{"compound": "Ti2As", "space_group": "P31m", "system": "neutral Ti vacancy (12-fold site), 54-atom cell", "method": "TM", "density of states within about 0.4 eV of the Fermi energy [states/eV per atom]": 0.779}
{"compound": "TiSn2PtSe8", "space_group": "P2/m, No. 10", "system": "neutral V_Se defect (next to 1 Sn and 2 Ti), 24 atoms/cell", "method": "rev-vdW-DF2", "density of states within about 0.4 eV of the Fermi energy [states/eV per atom]": 0.236}
{"compound": "Ag6Al5", "space_group": "Cm, No. 8", "method": "r2SCAN-L", "density of states within about 0.4 eV of the Fermi energy [states/eV per atom]": 0.318}
{"compound": "TiHf2NbO8", "space_group": "Cmm2, No. 35", "system": "neutral Nb_Hf defect (site 1 of 2), 24 atoms/cell", "method": "HSE06", "density of states within about 0.4 eV of the Fermi energy [states/eV per atom]": 0.045, "near-E_F spin polarization [%]": 31.42, "total spin magnetic moment of the cell [μ_B]": 1, "maximum local spin moment [μ_B]": 0.694}
{"compound": "Mg2RhAu", "space_group": "P4/mmm, No. 123", "method": "AM05", "density of states within about 0.4 eV of the Fermi energy [states/eV per atom]": 0.295}
{"compound": "L12 Pt3In", "system": "Ga_Pt defect, substituted fraction x = 1/24", "method": "HSE12s", "density of states within about 0.4 eV of the Fermi energy [states/eV per atom]": 0.424}
{"compound": "Cu4Ge2Te5Se", "space_group": "P1, No. 1", "method": "AM05", "density of states within about 0.4 eV of the Fermi energy [states/eV per atom]": 0.277}
{"compound": "Ag7In3", "space_group": "C2/m", "method": "GAM", "density of states within about 0.4 eV of the Fermi energy [states/eV per atom]": 0.306}
{"compound": "WCr2", "space_group": "P63/mmc", "method": "HISS", "density of states within about 0.4 eV of the Fermi energy [states/eV per atom]": 0.661}
{"compound": "PdCuZn2", "space_group": "Fm-3m, No. 225", "system": "neutral Zn_Cu defect, 32 atoms/cell", "method": "PBEsol", "density of states within about 0.4 eV of the Fermi energy [states/eV per atom]": 0.297}
{"compound": "Y3AuAl3Si2", "space_group": "P31m, No. 157", "system": "neutral V_Si defect, 27 atoms/cell", "method": "r2SCAN", "density of states within about 0.4 eV of the Fermi energy [states/eV per atom]": 0.417}
{"compound": "Sr2TiCrO6", "space_group": "Fm-3m", "system": "neutral Li interstitial, 40-atom cell", "method": "HSE06", "remark": "doubtful: the run may have ended in a false, metastable or unconverged electronic or spin state", "density of states within about 0.4 eV of the Fermi energy [states/eV per atom]": 0.081, "near-E_F spin polarization [%]": 100, "maximum local spin moment [μ_B]": 2.037}